Task: estimate the r2SCAN+rVV10 result for a Si3≡Si• dangling bond near the HfSiO4/Si(001) interface (0.6 Å into the Si from interface 1, the upper (001) face of Si against HfSiO4, total charge 0, reaction: Si• + HCl → Si-Cl + H) (remark: one path at one site in one model; not checked against measurements).
Answer: reaction energy from separated reactants to separated products 0.84 eV